With GGA-PBE, we obtain for hexagonal As (space group P6/mmm, hexagonal) a net magnetic moment μ of 0.0 μB per atom.
With r²SCAN, we obtain for tetragonal GdRuPO (space group P4/nmm, tetragonal) a net magnetic moment μ of 0.0 μB per atom.